Relaxed structures from a DFT study of an N dangling bond (backed by two Al and one Ga) near the interface of SiO2 on the polar faces of Al0.25Ga0.75N

They can include metastable forms and reference structures, such as a clean host or a free molecule. Learned potentials proposed many of the starting structures, and made any amorphous part.

A reaction's end (Al20Ga59H8N75O73Si33), relaxed in r2SCAN:
268
Lattice="11.4786 0 0 -0.4415 11.4701 0 0.8757 -0.6175 24.9292" pbc="T T T"
N 8.52 7.152 0.496
N 2.355 8.809 0.488
N 4.647 11.051 0.601
N 9.431 4.137 0.694
N 3.325 5.695 0.739
N 0.191 6.419 0.732
N 5.447 7.914 0.704
N 6.267 4.877 0.756
N 10.784 9.546 0.845
N 1.907 0.407 0.882
N 10.4 1.114 0.934
N 7.249 1.89 0.874
N 1.057 3.374 0.859
N 7.809 10.319 0.858
N 4.161 2.68 0.963
Ga 10.321 7.692 1.239
Ga 4.13 9.287 1.247
Ga 3.771 0.834 1.329
Ga 8.057 5.387 1.265
Ga 1.953 7.013 1.292
Ga 7.249 8.501 1.312
Al 1.088 10.048 1.276
Ga 6.815 0.073 1.364
Ga 9.039 2.373 1.414
Ga 2.811 3.954 1.441
Ga 11.178 4.676 1.363
Al 5.048 6.156 1.393
Al 9.513 10.837 1.447
Al 0.618 1.638 1.471
Ga 5.935 3.156 1.511
N 10.299 7.71 3.219
N 4.135 9.217 3.243
N 1.127 9.972 3.203
N 6.798 0.078 3.313
N 3.75 0.844 3.3
N 0.648 1.633 3.333
N 11.193 4.676 3.303
N 8.059 5.437 3.253
N 5.032 6.207 3.292
N 1.998 7.001 3.275
N 7.185 8.474 3.264
N 9.471 10.783 3.319
N 8.998 2.393 3.357
N 5.933 3.195 3.423
N 2.831 3.985 3.373
Ga 1.971 0.315 3.886
Ga 10.347 1.112 3.942
Ga 9.413 4.197 3.937
Al 6.343 4.966 3.933
Al 3.287 5.737 3.922
Ga 0.186 6.471 3.886
Ga 8.54 7.212 3.901
Al 5.45 7.978 3.879
Al 2.406 8.752 3.893
Ga 10.81 9.49 3.87
Ga 7.686 10.263 3.925
Ga 4.598 11.012 3.934
Ga 7.233 1.863 3.979
Ga 4.145 2.643 3.958
Ga 1.054 3.422 3.961
N 1.957 0.333 5.832
N 6.346 4.967 5.827
N 3.253 5.75 5.823
N 5.436 8.02 5.791
N 2.424 8.733 5.82
N 10.797 9.506 5.819
N 10.338 1.105 5.876
N 7.211 1.831 5.914
N 4.134 2.643 5.897
N 1.014 3.437 5.891
N 9.461 4.207 5.884
N 0.205 6.444 5.86
N 8.544 7.24 5.856
N 7.643 10.303 5.883
N 4.619 11.002 5.898
Al 1.946 6.978 6.43
Al 6.785 0.081 6.495
Ga 3.717 0.834 6.489
Ga 0.636 1.614 6.484
Ga 9 2.391 6.468
Ga 5.917 3.18 6.497
Ga 2.799 3.953 6.466
Al 11.202 4.691 6.464
Ga 8.1 5.458 6.527
Ga 5.03 6.241 6.513
Ga 10.324 7.738 6.468
Ga 7.197 8.5 6.505
Al 4.161 9.249 6.462
Ga 1.077 10.025 6.467
Ga 9.452 10.772 6.458
N 11.199 4.665 8.348
N 1.945 6.958 8.331
N 6.777 0.103 8.391
N 3.687 0.882 8.443
N 0.666 1.572 8.427
N 8.992 2.38 8.387
N 2.824 3.915 8.4
N 10.295 7.769 8.416
N 4.194 9.228 8.377
N 1.085 10.091 8.433
N 9.457 10.762 8.396
N 5.881 3.223 8.451
N 8.051 5.441 8.48
N 5.075 6.243 8.507
N 7.15 8.478 8.471
Al 4.13 2.672 8.947
Ga 2.396 8.755 8.93
Ga 10.325 1.098 8.983
Ga 7.222 1.906 9.033
Ga 1.046 3.386 9.047
Ga 9.432 4.162 9.027
Ga 3.287 5.682 9.04
Ga 0.135 6.461 8.951
Ga 7.675 10.278 9.012
Ga 4.575 11.041 9.037
Al 1.973 0.366 9.064
Al 6.334 4.947 9.14
Ga 8.532 7.239 9.112
Ga 10.798 9.534 9.088
Al 5.438 8.005 9.158
N 4.094 2.726 10.781
N 10.31 1.117 10.888
N 9.443 4.1 10.938
N 0.166 6.488 10.875
N 2.373 8.683 10.866
N 7.706 10.288 10.931
N 2.001 0.391 11.012
N 7.26 1.914 10.986
N 1.001 3.305 10.994
N 3.212 5.718 11.025
N 4.541 11.023 11.026
N 6.322 4.93 11.102
N 8.549 7.244 11.053
N 10.843 9.577 11.088
Al 1.887 6.952 11.201
N 5.354 8.078 11.15
Ga 6.804 0.109 11.528
Ga 3.813 1.004 11.531
Ga 11.208 4.671 11.527
Ga 9.446 10.828 11.543
Al 0.558 1.535 11.577
Al 9.028 2.366 11.565
Ga 5.823 3.079 11.582
Ga 1.193 10.053 11.605
Ga 2.759 3.888 11.659
Ga 8.168 5.407 11.658
Ga 7.229 8.537 11.696
Al 3.955 9.336 11.655
Ga 4.981 6.214 11.801
Ga 10.344 7.739 11.751
O 5.03 1.956 13.032
O 2.624 9.788 13.106
O 11.708 0.94 13.192
H 2.809 3.776 13.177
O 6.947 -0.056 13.3
O 9.305 2.119 13.256
O 11.39 5.15 13.264
H 10.546 7.857 13.266
O 8.687 5.26 13.376
O 7.513 8.911 13.468
O 4.971 6.041 13.629
O 9.082 11.024 13.766
Si 10.289 1.068 13.971
Si 7.491 10.406 14.054
Si 10.078 5.243 14.183
Si 5.169 2.274 14.639
O 3.225 7.706 14.556
O 6.337 3.429 14.723
Si 2.974 9.292 14.665
Si 4.094 6.375 14.938
O 4.379 10.044 14.862
O 3.707 2.728 15.166
O 10.133 3.998 15.202
O 2.957 5.242 15.222
O 10.086 6.551 15.173
O 10.61 1.454 15.506
O 5.587 1.022 15.558
O 6.886 10.469 15.568
O 1.126 3.237 15.662
Si 2.652 3.765 15.817
O 1.9 9.556 15.842
Si 5.338 10.914 15.835
O 7.706 5.627 15.851
Si 11.042 2.958 16
Si 7.071 4.113 16.012
O 4.972 6.63 16.317
Si 8.913 6.689 16.259
O 8.624 8.293 16.474
O 10.925 9.664 16.606
O 8.089 3.044 16.672
O 5.863 4.307 17.084
Si 0.955 9.391 17.168
Si 9.469 9.417 17.299
O 4.805 10.555 17.311
O 2.892 3.826 17.393
O 10.577 3.092 17.559
Si 5.519 5.794 17.632
O 8.619 10.777 17.558
O 9.402 6.201 17.727
O 1.047 7.919 17.891
Si 9.008 2.995 18.016
O 1.399 10.517 18.27
O 6.849 6.308 18.452
O 4.329 5.655 18.709
O 8.808 1.617 18.801
Si 3.077 4.622 18.764
O 9.864 8.944 18.801
Si 8.445 0.062 18.877
Si 8.348 5.784 18.886
Si 4.896 10.991 18.867
O 8.484 4.172 19.009
O 1.779 5.553 19.048
O 6.874 -0.093 19.078
O 4.447 0.863 19.11
Si 1.318 7.089 19.286
Si 1.68 -0.377 19.795
O 3.379 3.426 19.798
O 4.468 9.687 19.754
O 2.051 1.194 19.956
O 2.514 7.873 20.036
Si 3.555 1.842 20.072
O 11.475 6.956 20.242
Si 9.895 9.845 20.158
O 8.659 10.863 20.195
O 8.815 6.443 20.274
O 11.213 10.77 20.273
Si 3.282 9.124 20.716
O 2.253 10.369 20.823
Si 10.071 7.128 21.027
O 9.758 8.699 21.266
O 4.332 1.875 21.489
H 0.68 8.619 21.962
O 5.802 -0.269 22.081
H 11.87 9.267 22.149
O 3.686 8.642 22.218
O 10.076 6.464 22.537
Si 5.258 1.152 22.579
O 5.395 4.202 23.229
O 6.151 8.627 23.187
O 11.493 4.284 23.282
O 1.7 7.228 23.294
O 6.46 1.931 23.351
O 10.242 1.904 23.385
O 8.808 4.09 23.393
O 2.794 4.615 23.377
O 7.404 6.238 23.409
O 1.578 0.807 23.48
Ga 6.032 10.372 23.532
O 8.221 -0.575 23.572
O 4.675 6.605 23.565
Si 2.816 8.325 23.575
O 8.735 8.309 23.62
O 10.351 10.33 23.613
O 4.16 0.656 23.743
Ga 7.048 3.7 23.733
Ga 1.249 5.516 23.716
Si 8.963 6.722 23.688
O 2.128 9.815 23.735
Si 10.239 3.448 23.805
Ga 11.311 0.57 23.886
Si 4.233 5.05 23.868
Si 6.161 7.223 23.859
Si 2.765 -0.083 24.049
Si 8.88 9.844 24.012
H 8.087 1.242 24.778
H 1.97 2.754 24.763
H 11.6 9.02 24.753
H 5.125 2.099 24.878

A reaction's end (Al20Ga59H8N75O73Si33), relaxed in HSE06:
268
Lattice="11.4786 0 0 -0.4415 11.4701 0 0.8757 -0.6175 24.9292" pbc="T T T"
N 8.521 7.162 0.501
N 2.361 8.81 0.501
N 4.648 11.057 0.618
N 9.431 4.145 0.703
N 3.328 5.698 0.745
N 0.195 6.422 0.742
N 5.449 7.919 0.717
N 6.267 4.88 0.763
N 1.912 0.41 0.897
N 10.399 1.121 0.945
N 7.25 1.896 0.887
N 1.06 3.377 0.871
N 10.789 9.549 0.854
N 7.808 10.319 0.875
N 4.163 2.681 0.974
Ga 10.324 7.697 1.245
Ga 3.773 0.838 1.345
Ga 8.056 5.395 1.266
Ga 1.957 7.017 1.3
Ga 7.249 8.502 1.321
Ga 4.132 9.291 1.257
Al 1.093 10.049 1.281
Ga 6.816 0.079 1.375
Ga 9.038 2.381 1.423
Ga 2.814 3.956 1.446
Ga 11.18 4.68 1.369
Al 5.049 6.159 1.399
Al 0.618 1.641 1.479
Ga 5.935 3.161 1.519
Al 9.517 10.842 1.451
N 10.299 7.711 3.223
N 4.136 9.221 3.249
N 1.129 9.973 3.209
N 6.798 0.082 3.322
N 3.751 0.847 3.311
N 0.649 1.635 3.339
N 11.192 4.679 3.308
N 8.059 5.441 3.254
N 5.031 6.21 3.297
N 1.998 7.002 3.28
N 7.185 8.476 3.27
N 9.471 10.785 3.323
N 8.998 2.396 3.364
N 5.933 3.198 3.429
N 2.831 3.989 3.378
Ga 1.972 0.316 3.887
Ga 10.347 1.114 3.941
Ga 9.413 4.201 3.939
Al 6.344 4.968 3.934
Al 3.286 5.74 3.926
Ga 0.188 6.473 3.888
Ga 8.538 7.214 3.904
Al 5.45 7.98 3.882
Al 2.408 8.752 3.897
Ga 10.81 9.492 3.869
Ga 7.685 10.266 3.926
Ga 4.599 11.014 3.939
Ga 7.234 1.866 3.982
Ga 4.146 2.648 3.963
Ga 1.054 3.426 3.962
N 1.957 0.333 5.832
N 6.345 4.968 5.827
N 3.253 5.75 5.825
N 5.436 8.02 5.79
N 2.423 8.734 5.822
N 10.796 9.506 5.817
N 10.338 1.106 5.874
N 7.21 1.834 5.915
N 4.133 2.644 5.899
N 1.013 3.437 5.889
N 9.459 4.208 5.883
N 0.204 6.446 5.86
N 8.543 7.241 5.856
N 7.643 10.303 5.882
N 4.618 11.003 5.899
Al 1.946 6.977 6.429
Al 6.785 0.081 6.492
Ga 3.716 0.835 6.487
Ga 0.635 1.615 6.479
Ga 9.001 2.391 6.464
Ga 5.915 3.182 6.495
Ga 2.798 3.954 6.463
Al 11.201 4.691 6.46
Ga 8.098 5.46 6.523
Ga 5.031 6.242 6.508
Ga 10.323 7.739 6.465
Ga 7.195 8.502 6.502
Al 4.162 9.248 6.458
Ga 1.075 10.027 6.462
Ga 9.452 10.774 6.454
N 11.197 4.663 8.343
N 1.944 6.958 8.33
N 6.775 0.103 8.387
N 3.685 0.88 8.438
N 0.664 1.572 8.421
N 8.991 2.38 8.382
N 5.879 3.224 8.447
N 2.822 3.915 8.396
N 10.292 7.768 8.41
N 4.193 9.228 8.37
N 1.082 10.091 8.426
N 9.455 10.761 8.39
N 8.049 5.441 8.474
N 5.075 6.243 8.499
N 7.149 8.478 8.465
Al 4.128 2.672 8.939
Ga 0.131 6.459 8.938
Ga 2.396 8.758 8.917
Ga 10.324 1.096 8.973
Ga 7.22 1.906 9.023
Ga 1.044 3.385 9.039
Ga 9.429 4.161 9.018
Ga 3.29 5.68 9.03
Ga 7.673 10.278 9.002
Ga 4.573 11.039 9.026
Al 1.97 0.365 9.054
Al 6.332 4.948 9.137
Ga 8.528 7.237 9.105
Ga 10.795 9.534 9.081
Al 5.437 8.004 9.15
N 4.092 2.724 10.772
N 10.306 1.113 10.874
N 9.44 4.102 10.927
N 0.165 6.486 10.861
N 2.369 8.685 10.851
N 7.704 10.289 10.919
N 2 0.387 11.003
N 7.258 1.913 10.972
N 0.996 3.305 10.984
N 3.21 5.72 11.01
N 8.544 7.242 11.043
N 4.537 11.021 11.013
N 6.318 4.929 11.098
N 5.351 8.077 11.139
N 10.841 9.578 11.079
Al 1.885 6.951 11.167
Ga 6.801 0.109 11.512
Ga 3.809 1 11.504
Al 9.027 2.366 11.545
Ga 11.204 4.671 11.518
Ga 9.443 10.828 11.536
Al 0.553 1.534 11.557
Ga 5.822 3.078 11.57
Ga 2.755 3.889 11.642
Al 3.95 9.333 11.643
Ga 1.19 10.049 11.584
Ga 8.165 5.405 11.651
Ga 10.342 7.736 11.735
Ga 7.226 8.539 11.68
Ga 4.975 6.217 11.793
O 5.037 1.979 13.026
O 2.646 9.749 13.099
O 11.705 0.935 13.169
O 9.311 2.125 13.234
H 2.81 3.78 13.165
O 6.934 -0.063 13.282
O 11.373 5.157 13.251
H 10.544 7.851 13.255
O 8.682 5.257 13.369
O 7.514 8.92 13.448
O 4.955 6.066 13.621
O 9.072 11.035 13.731
Si 10.289 1.073 13.945
Si 7.486 10.411 14.031
Si 10.07 5.242 14.176
Si 5.168 2.276 14.634
O 3.227 7.703 14.615
O 6.332 3.429 14.743
Si 2.973 9.286 14.674
Si 4.097 6.367 14.948
O 4.364 10.05 14.888
O 3.705 2.718 15.162
O 10.144 3.999 15.195
O 2.965 5.228 15.213
O 10.07 6.547 15.169
O 5.588 1.02 15.544
O 10.614 1.455 15.478
O 6.889 10.475 15.546
O 1.131 3.229 15.66
Si 2.654 3.757 15.813
O 1.873 9.559 15.826
Si 5.345 10.919 15.833
O 7.704 5.611 15.862
Si 11.047 2.952 15.987
Si 7.074 4.098 16.029
O 4.984 6.591 16.325
Si 8.907 6.675 16.264
O 8.615 8.275 16.487
O 10.906 9.654 16.611
O 8.102 3.034 16.676
O 5.881 4.283 17.115
Si 0.941 9.39 17.158
Si 9.454 9.403 17.307
O 4.848 10.571 17.321
O 2.894 3.827 17.386
O 10.586 3.072 17.546
Si 5.528 5.769 17.647
O 8.593 10.754 17.573
O 9.401 6.185 17.726
O 1.047 7.926 17.896
Si 9.023 2.981 18.015
O 1.385 10.523 18.25
O 6.856 6.285 18.468
O 4.335 5.636 18.718
O 8.824 1.603 18.798
Si 3.075 4.614 18.761
O 9.856 8.937 18.805
Si 8.445 0.054 18.892
Si 8.358 5.765 18.89
Si 4.909 10.994 18.879
O 8.507 4.156 19.012
O 1.782 5.552 19.038
O 6.878 -0.082 19.122
O 4.45 0.859 19.114
Si 1.324 7.086 19.283
Si 1.677 -0.387 19.779
O 3.364 3.413 19.791
O 4.47 9.688 19.756
O 2.055 1.178 19.955
O 2.533 7.855 20.024
Si 3.553 1.834 20.071
O 11.489 6.955 20.249
Si 9.897 9.838 20.156
O 8.668 10.859 20.205
O 8.834 6.428 20.272
O 11.214 10.761 20.262
Si 3.284 9.112 20.708
O 2.24 10.341 20.799
Si 10.08 7.123 21.027
O 9.767 8.693 21.263
O 4.328 1.874 21.488
H 0.668 8.599 22.05
O 5.803 -0.253 22.109
O 3.68 8.637 22.213
H 11.865 9.27 22.151
O 10.067 6.474 22.542
Si 5.249 1.165 22.589
O 5.41 4.248 23.225
O 6.14 8.638 23.213
O 11.491 4.301 23.297
O 1.714 7.23 23.314
O 10.254 1.919 23.396
O 6.437 1.958 23.36
O 8.809 4.098 23.41
O 2.804 4.622 23.389
O 7.402 6.254 23.421
O 1.578 0.799 23.507
O 8.22 -0.568 23.603
O 4.666 6.628 23.589
Si 2.834 8.323 23.585
O 8.729 8.321 23.628
O 10.345 10.338 23.646
Ga 6.033 10.384 23.551
Ga 7.047 3.715 23.737
Ga 1.259 5.519 23.727
Si 8.961 6.736 23.694
O 4.153 0.673 23.753
Si 10.241 3.46 23.816
O 2.156 9.817 23.753
Ga 11.31 0.577 23.898
Si 4.239 5.067 23.877
Si 6.161 7.233 23.876
Si 8.877 9.85 24.036
Si 2.771 -0.082 24.067
H 8.089 1.244 24.794
H 1.97 2.748 24.777
H 11.607 9.027 24.764
H 5.128 2.089 24.89

A reaction's end (Al20Ga59H8N75O73Si33), relaxed in HSE06:
268
Lattice="11.4786 0 0 -0.4415 11.4701 0 0.8757 -0.6175 24.9292" pbc="T T T"
N 8.521 7.162 0.5
N 2.362 8.81 0.5
N 4.648 11.057 0.618
N 9.432 4.145 0.703
N 3.328 5.698 0.745
N 0.196 6.422 0.741
N 5.449 7.919 0.717
N 6.267 4.88 0.763
N 1.912 0.41 0.896
N 10.399 1.122 0.945
N 7.25 1.896 0.887
N 1.06 3.377 0.87
N 10.789 9.549 0.853
N 7.808 10.319 0.875
N 4.163 2.681 0.974
Ga 10.325 7.697 1.245
Ga 3.773 0.838 1.345
Ga 8.056 5.395 1.265
Ga 1.957 7.017 1.299
Ga 7.25 8.502 1.321
Ga 4.133 9.291 1.257
Al 1.094 10.049 1.28
Ga 6.816 0.079 1.375
Ga 9.039 2.381 1.423
Ga 2.815 3.956 1.446
Ga 11.18 4.68 1.369
Al 5.05 6.159 1.399
Al 0.619 1.641 1.478
Ga 5.935 3.162 1.519
Al 9.518 10.842 1.451
N 10.299 7.711 3.223
N 4.136 9.221 3.249
N 1.129 9.973 3.208
N 6.798 0.082 3.322
N 3.752 0.847 3.311
N 0.649 1.635 3.339
N 11.193 4.68 3.308
N 8.059 5.441 3.254
N 5.032 6.21 3.297
N 1.999 7.003 3.28
N 7.185 8.476 3.27
N 9.472 10.785 3.322
N 8.998 2.397 3.364
N 5.934 3.198 3.429
N 2.832 3.989 3.378
Ga 1.972 0.316 3.887
Ga 10.348 1.114 3.941
Ga 9.413 4.201 3.939
Al 6.345 4.969 3.934
Al 3.287 5.74 3.925
Ga 0.188 6.473 3.888
Ga 8.539 7.214 3.904
Al 5.45 7.98 3.881
Al 2.409 8.752 3.897
Ga 10.811 9.492 3.869
Ga 7.686 10.266 3.925
Ga 4.599 11.014 3.939
Ga 7.234 1.866 3.982
Ga 4.146 2.648 3.962
Ga 1.054 3.427 3.962
N 1.957 0.334 5.831
N 6.346 4.968 5.827
N 3.253 5.75 5.825
N 5.436 8.02 5.79
N 2.423 8.734 5.822
N 10.796 9.507 5.817
N 10.338 1.106 5.874
N 7.211 1.834 5.915
N 4.133 2.644 5.899
N 1.014 3.437 5.889
N 9.459 4.209 5.883
N 0.205 6.446 5.86
N 8.544 7.241 5.855
N 7.643 10.304 5.882
N 4.618 11.003 5.899
Al 1.946 6.978 6.428
Al 6.785 0.081 6.492
Ga 3.716 0.835 6.486
Ga 0.636 1.615 6.479
Ga 9.001 2.391 6.464
Ga 5.916 3.182 6.495
Ga 2.798 3.954 6.463
Al 11.202 4.691 6.46
Ga 8.099 5.46 6.523
Ga 5.031 6.243 6.508
Ga 10.323 7.739 6.465
Ga 7.195 8.502 6.502
Al 4.162 9.249 6.457
Ga 1.075 10.027 6.462
Ga 9.452 10.774 6.454
N 11.197 4.663 8.342
N 1.944 6.958 8.33
N 6.775 0.103 8.386
N 3.685 0.88 8.438
N 0.664 1.572 8.421
N 8.991 2.38 8.381
N 5.879 3.225 8.446
N 2.822 3.916 8.395
N 10.292 7.769 8.41
N 4.194 9.228 8.369
N 1.082 10.091 8.425
N 9.455 10.761 8.389
N 8.049 5.441 8.474
N 5.075 6.243 8.499
N 7.149 8.478 8.465
Al 4.129 2.672 8.938
Ga 0.131 6.459 8.938
Ga 2.396 8.758 8.916
Ga 10.324 1.097 8.973
Ga 7.22 1.907 9.023
Ga 1.045 3.385 9.039
Ga 9.429 4.161 9.018
Ga 3.29 5.68 9.029
Ga 7.673 10.278 9.002
Ga 4.574 11.039 9.026
Al 1.97 0.366 9.054
Al 6.332 4.949 9.136
Ga 8.529 7.238 9.104
Al 5.437 8.005 9.15
Ga 10.795 9.534 9.08
N 4.092 2.724 10.772
N 10.306 1.113 10.874
N 9.441 4.102 10.927
N 0.165 6.486 10.86
N 2.37 8.685 10.85
N 7.704 10.289 10.919
N 2 0.387 11.003
N 7.258 1.914 10.972
N 0.997 3.305 10.983
N 3.211 5.72 11.01
N 8.544 7.242 11.043
N 4.538 11.022 11.013
N 6.318 4.93 11.097
N 5.352 8.077 11.139
N 10.841 9.578 11.079
Al 1.885 6.952 11.166
Ga 6.802 0.109 11.511
Ga 3.809 1.001 11.504
Al 9.028 2.366 11.545
Ga 11.204 4.671 11.518
Ga 9.443 10.828 11.535
Al 0.553 1.534 11.557
Ga 5.822 3.078 11.57
Ga 2.755 3.889 11.642
Al 3.95 9.333 11.643
Ga 1.19 10.049 11.583
Ga 8.165 5.405 11.651
Ga 10.343 7.736 11.735
Ga 7.226 8.539 11.68
Ga 4.976 6.217 11.793
O 5.037 1.978 13.025
O 2.647 9.749 13.099
O 11.705 0.935 13.169
O 9.311 2.125 13.234
H 2.81 3.78 13.165
O 6.934 -0.062 13.281
O 11.374 5.158 13.251
H 10.544 7.851 13.255
O 8.682 5.256 13.368
O 7.514 8.92 13.448
O 4.955 6.065 13.621
O 9.072 11.035 13.73
Si 10.289 1.073 13.944
Si 7.486 10.412 14.031
Si 10.07 5.242 14.176
Si 5.168 2.276 14.633
O 3.228 7.702 14.613
O 6.331 3.43 14.742
Si 2.974 9.285 14.673
Si 4.097 6.366 14.947
O 4.365 10.049 14.887
O 3.705 2.717 15.161
O 10.146 3.999 15.194
O 2.965 5.227 15.213
O 10.07 6.547 15.169
O 5.588 1.02 15.543
O 10.614 1.455 15.478
O 6.889 10.475 15.546
O 1.131 3.228 15.661
Si 2.654 3.756 15.812
O 1.875 9.559 15.825
Si 5.345 10.919 15.832
O 7.703 5.612 15.861
Si 11.047 2.951 15.987
Si 7.074 4.098 16.028
O 4.983 6.591 16.324
Si 8.907 6.675 16.263
O 8.616 8.275 16.485
O 10.908 9.654 16.611
O 8.101 3.035 16.674
O 5.881 4.283 17.114
Si 0.943 9.389 17.158
Si 9.455 9.403 17.306
O 4.847 10.572 17.32
O 2.896 3.827 17.386
O 10.585 3.071 17.546
Si 5.528 5.769 17.646
O 8.596 10.755 17.571
O 9.4 6.186 17.725
O 1.047 7.926 17.895
Si 9.021 2.981 18.014
O 1.387 10.522 18.249
O 6.855 6.286 18.467
O 4.335 5.635 18.717
O 8.819 1.603 18.797
Si 3.075 4.614 18.76
O 9.857 8.936 18.804
Si 8.446 0.053 18.89
Si 8.357 5.765 18.889
Si 4.909 10.993 18.878
O 8.506 4.156 19.01
O 1.781 5.551 19.036
O 6.88 -0.088 19.121
O 4.453 0.859 19.115
Si 1.324 7.085 19.282
Si 1.679 -0.388 19.778
O 3.364 3.413 19.79
O 4.47 9.687 19.755
O 2.057 1.177 19.955
O 2.533 7.853 20.024
Si 3.554 1.834 20.071
O 11.489 6.955 20.248
Si 9.898 9.838 20.155
O 8.67 10.86 20.203
O 8.834 6.427 20.271
O 11.216 10.76 20.26
Si 3.284 9.11 20.707
O 2.24 10.339 20.799
Si 10.08 7.123 21.026
O 9.768 8.693 21.262
O 4.329 1.875 21.487
O 5.803 -0.253 22.109
H 0.666 8.601 22.057
O 3.681 8.635 22.211
H 11.863 9.272 22.152
O 10.067 6.474 22.541
Si 5.249 1.166 22.589
O 5.411 4.248 23.225
O 6.14 8.639 23.213
O 11.491 4.301 23.297
O 1.715 7.231 23.313
O 10.255 1.92 23.395
O 6.438 1.958 23.36
O 8.81 4.098 23.409
O 2.805 4.622 23.389
O 7.402 6.254 23.421
O 1.578 0.798 23.505
O 8.22 -0.567 23.603
O 4.666 6.628 23.589
Si 2.836 8.322 23.584
O 8.729 8.322 23.627
O 10.345 10.338 23.646
Ga 6.033 10.384 23.551
Ga 7.048 3.715 23.737
Ga 1.26 5.519 23.727
Si 8.961 6.737 23.694
O 4.153 0.675 23.753
Si 10.241 3.461 23.816
O 2.161 9.817 23.752
Ga 11.31 0.577 23.898
Si 4.239 5.067 23.877
Si 6.161 7.233 23.876
Si 8.877 9.85 24.035
Si 2.772 -0.081 24.066
H 8.089 1.244 24.793
H 1.971 2.749 24.777
H 11.608 9.027 24.764
H 5.129 2.089 24.89
